r2SCAN predicts that a Ga atom (bonded to 5 O; 3.04 Å from the defect) at an O vacancy holding two H (charge +2; as one H on metal and a hydroxyl; the missing O was bonded to 1 Ga and 2 Zn; nearest metals Ga at 1.7 Å, Zn at 2.1 Å, Zn at 2.1 Å, Zn at 2.9 Å and Zn at 3.8 Å) in Ga-Zn-O in the amorphous phase (Ga:Zn at. ratio 1:1) (remark: such values missed their lab check; a learned potential made the glass) has a quadrupole coupling C_Q of ⁷¹Ga of 7.3 MHz and a field-gradient asymmetry η of 0.68.
HSE06 gives strontium on the aluminum site (Sr_Al) in aluminium nitride (charge 0, spin 1/2, about Cs symmetry, nucleus: N with 4 Al at 1.85 to 1.90 Å, 2.73 Å from the atom with the most spin, mean of 2 alike) a net p spin on the atom (in its PAW sphere) of 0.040 electrons.
RPBE ΔSCF on r2SCAN+rVV10 geometries gives an N atom (in C2H6N; bonded to 2 C, and to 2 Mo of the surface) of the adsorbed product of the step Ta(NMe2)5 → Ta(NMe2)4* + NMe2* on adsorbate-free Mo(110) (adsorbate coverage of 0.89 per nm²) (remark: not checked against measurements; the product may have lower forms) a core-level N 1s binding-energy shift (relative to N bonded to 2 C and Ta in gaseous Ta(NMe2)5, a mean over 5 such atoms, after adding the adsorbate-free surface's work function) of 0.24 eV.
r2SCAN+rVV10 gives the etch step (*O)3SiF + HCl(g) → (*O)2SiClF + *OH (HCl breaking the Si-O back bond; once the site has reacted with 1 HF) on α-quartz SiO2(0001) with a bare, siloxane-reconstructed surface (periodic slab with a lateral area of 1.44 nm²) (remark: not checked against measurements) an adsorption energy before reaction (negative if bound) of -0.24 eV, a reaction energy (from the separated reactants to the product) of 0.77 eV and a reaction energy (from the separated reactants to the product, at the best site found) of 0.16 eV.
DD-RSH-CAM gives iron on the aluminum site (Fe_Al) in monoclinic Al7BN8 (Cm, no. 8) (atomically ordered alloy, substitution at the 4b Wyckoff site, 4 neighbouring N atoms, average site–N distance 1.90 Å) a distance from the Fe atom to its nearest neighbour, N (charge -1) of 2.01 Å, a displacement of the Fe atom from the lattice site (charge -1) of 0.05 Å, a distance from the Fe atom to its nearest neighbour, N (charge -2) of 2.03 Å and a displacement of the Fe atom from the lattice site (charge -2) of 0.30 Å.
r2SCAN predicts that Mg diffusion along the Ru(0001)/Ti-terminated TiN(111) coincidence interface (surface cell ratio 16:13, misorientation 13.9°, ε1 = 0.3% and ε2 = 0.3% in TiN) (remark: this method missed its lab check; an idealized interface) has an activation energy including any defect formation (along [2-1-10]) of 3.89 eV, an activation energy including any defect formation (along [01-10]) of 3.89 eV, an activation energy in the easiest direction minus the bulk's of -1.01 eV and an activation energy in the easiest direction minus the bulk's, plus the segregation energy of -1.36 eV.
r2SCAN on r2SCAN+rVV10 geometries gives a surface O atom (bonded to H and Hf, and to Al of the adsorbate; level with the adsorbate-free surface's top heavy atom) beside the adsorbed product of the step O-H* + AlCl3 → O-AlCl2* + HCl on non-crystalline HfO2 carrying 6.7 OH per nm² of surface (adsorbate coverage of 0.84 per nm²) (remark: one small patch, and a learned potential made the glass; the product may have lower forms) a Bader charge of O (ground state) of -1.46 e and a Bader charge of O (with the core hole, counting its charge) of -0.87 e.
HSE06 on r2SCAN geometries predicts that an O atom (bonded to 3 In; 3.41 Å from the defect) at interstitial H (charge -1; as H on metal; nearest metals In at 1.8 Å, In at 1.9 Å, In at 3.0 Å, In at 3.4 Å and Zn at 3.7 Å) in In-Zn-O in the amorphous phase (In:Zn at. ratio 2:1) (remark: such values missed their lab check; a learned potential made the glass; usually not the lowest form at this charge; includes a lasting rearrangement of the glass) has a quadrupole coupling C_Q of ¹⁷O of 6.50 MHz.
HSE06 predicts that Cr on Al's site in alpha-Al2O3 (R-3c) (charge +2, spin 1/2, about C1 symmetry, nucleus: Cr with 6 O at 1.68 to 1.98 Å, part of the defect and with the most spin) has a net spin on the atom (in its Voronoi cell) of 1.152 electrons, a net s spin on the atom (in its PAW sphere) of 0.006 electrons, a net p spin on the atom (in its PAW sphere) of 0.016 electrons and a net d spin on the atom (in its PAW sphere) of 1.145 electrons.
HSE06-D3(BJ)//r2SCAN+rVV10 with a ωB97M-V cluster correction gives the etch step (*Si)(*SiH)2Si• + NF3(g) → (*Si)(*SiH)2SiF + NF2(g) (the dangling bond taking F from NF3) on hydrogen-terminated silicon (110) with one Si-H bond per top-layer atom (periodic slab with a lateral area of 1.25 nm²) (remark: r2SCAN+rVV10 missed its lab check on barriers; semilocal DFT tends to lower or remove radicals' barriers) an activation barrier (from the adsorbed state) of 0.31 eV, a transition-state energy (relative to the separated reactants) of 0.22 eV, a reverse barrier (from the adsorbed products) of 3.63 eV and an overall barrier (largest rise from any state to a later one, desorption included) of 0.31 eV.
ωB97M-V//ωB97X-D3(BJ) predicts that the gas-phase dissociative ionization e⁻ + VHEt3 → VHEt2⁺ (rearranged) + C2H5 + 2 e⁻ (remark: not checked against measurements; unsure, as CCSD(T) disagrees; a ground state's spin is unsure) has a thermochemical threshold energy at 0 K of 8.30 eV.
RPBE//rev-vdW-DF2 predicts that the reaction Pt(CO)* → Pt* + CO* on Si-terminated PtSi(011) (axes b < a < c) precovered with 15.8 Si per nm² (1.58 nm² cell) (remark: the search may have missed a lower arrangement of the layer) has an energy of the transition state less that on the clean surface, both relative to the gas of -1.00 eV.
r2SCAN+rVV10 predicts that a shorted capacitor of tetragonal (P4mm) BaTiO3 (001) between Pt(001) electrodes (17 cation planes thick, ending in BaO, fcc Pt strained to fit the film, abrupt single-domain model, with Pb in place of all the outermost cations at its top interface, polarized away from the top interface, planes counted from the interface that the polarization points away from) (remark: not checked against measurements) has a mean cation Bader charge in cation plane 13 of 1.56 e, a mean cation Bader charge in cation plane 14 of 2.28 e, a mean cation Bader charge in cation plane 15 of 1.57 e, a mean cation Bader charge in cation plane 16 of 2.27 e and a mean cation Bader charge in cation plane 17 of 1.54 e.
HSE06 predicts that nitrogen on the oxygen site (N_O) in baddeleyite (zirconium(IV) oxide) (3-coordinate O site, mean O–Zr bond length 2.09 Å, spin-only moments 0 μB (charge +3) and 1 μB (charge +2), charge +3 in a higher-lying local minimum) (remark: one charge is never the lowest (negative U); a lower electronic state was found; the host itself traps this carrier about as well) has a transition level above valence band (+3/+2) of 0.69 eV and a transition level below conduction band (+3/+2) of 4.60 eV.
optB88-vdW//rev-vdW-DF2 gives CCCHCHCHCO* → CHCHCHCC* + CO* on Ir(100) (remark: the same calculation in rev-vdW-DF2 missed its lab check) an activation barrier from the adsorbed reactant of 0.36 eV.
r2SCAN gives an N dangling bond (backed by two Si) with S in place of the N near the interface of nitrided SiO2 on Si(110) (0.2 Å deep in Si, measured from interface 2) (remark: one site in one model; shallow levels aren't counted) a stable charge across the gap of Si of 0.00 e.